Within DFT-HSE06, free holes in Ga2La4O9 cuspidine (remark: The holes are so heavy that they may hop rather than move in bands, which the calculation assumes) is found to have a peak τ-scaled power factor σS²/τ at room temperature of 4.5 ×10¹⁰ W/(m K² s), a peak τ-scaled power factor σS²/τ at 600 K of 5.5 ×10¹⁰ W/(m K² s) and a peak τ-scaled power factor σS²/τ at 900 K of 5.5 ×10¹⁰ W/(m K² s). Within HSE06 + spin-orbit coupling, electron transport in ordered Cd0.5Zn0.5O (space group P-4m2, no. 115) is found to have a peak τ-scaled power factor σS²/τ at room temperature of 1.8 ×10¹⁰ W/(m K² s), a peak τ-scaled power factor σS²/τ at 600 K of 4.9 ×10¹⁰ W/(m K² s) and a peak τ-scaled power factor σS²/τ at 900 K of 8.9 ×10¹⁰ W/(m K² s). Free holes in Ca3GeN3 (space group R-3, no. 148) was studied in HSE06 + spin-orbit coupling, where its peak τ-scaled power factor σS²/τ at room temperature equals 13 ×10¹⁰ W/(m K² s), its peak τ-scaled power factor σS²/τ at 600 K equals 27 ×10¹⁰ W/(m K² s) and its peak τ-scaled power factor σS²/τ at 900 K equals 33 ×10¹⁰ W/(m K² s). Electron transport in In2TeSe4 (space group I4/m, no. 87) was studied in r2SCAN + spin-orbit coupling, where its maximum PF/τ at room temperature with a Seebeck coefficient of at least 100 μV/K in magnitude equals 7.8 ×10¹⁰ W/(m K² s) and its maximum PF/τ at 600 K with a Seebeck coefficient of at least 100 μV/K in magnitude equals 22 ×10¹⁰ W/(m K² s). Within r2SCAN + spin-orbit coupling, electron transport in Sn2Te5 (space group C2/m, no. 12) (remark: The undoped crystal's own electrons and holes change the coefficient by 10 μV/K or more up to 10¹⁸ per cm³ at 300 K, up to 10¹⁹ at 600 K and up to 10²⁰ at 900 K, and the second set's often at heavier doping and lower temperature too. Those values, of which some even have their sign reversed, hang on the gap, and on giving electrons and holes the same relaxation time. r2SCAN usually makes a gap too narrow. HSE06 gives these bands a gap of 0.32 eV) is found to have a peak τ-scaled power factor σS²/τ at room temperature of 17 ×10¹⁰ W/(m K² s), a peak τ-scaled power factor σS²/τ at 600 K of 39 ×10¹⁰ W/(m K² s) and a peak τ-scaled power factor σS²/τ at 900 K of 54 ×10¹⁰ W/(m K² s). Holes in LiBaAs (space group P-6m2) was studied in r2SCAN + spin-orbit coupling (remark: The undoped crystal's own electrons and holes change the coefficient by 10 μV/K or more up to 10¹⁸ per cm³ at 900 K, and the second set's often at heavier doping and lower temperature too. Those values hang on the gap, and on giving electrons and holes the same relaxation time. r2SCAN usually makes a gap too narrow. HSE06 gives these bands a gap of 1.20 eV), where its peak τ-scaled power factor σS²/τ at room temperature equals 6.5 ×10¹⁰ W/(m K² s), its peak τ-scaled power factor σS²/τ at 600 K equals 20 ×10¹⁰ W/(m K² s) and its peak τ-scaled power factor σS²/τ at 900 K equals 39 ×10¹⁰ W/(m K² s). Within HSE06 + spin-orbit coupling, electron transport in rhombohedral Bi2Te3 (space group R-3m, no. 166) is found to have a maximum PF/τ at 600 K with a Seebeck coefficient of at least 100 μV/K in magnitude of 10 ×10¹⁰ W/(m K² s) and a maximum PF/τ at 900 K with a Seebeck coefficient of at least 100 μV/K in magnitude of 13 ×10¹⁰ W/(m K² s). Within r2SCAN + spin-orbit coupling, free holes in Se2O5 (space group P2_1/c, no. 14) is found to have a peak τ-scaled power factor σS²/τ at room temperature of 7.2 ×10¹⁰ W/(m K² s), a peak τ-scaled power factor σS²/τ at 600 K of 11 ×10¹⁰ W/(m K² s) and a peak τ-scaled power factor σS²/τ at 900 K of 12 ×10¹⁰ W/(m K² s).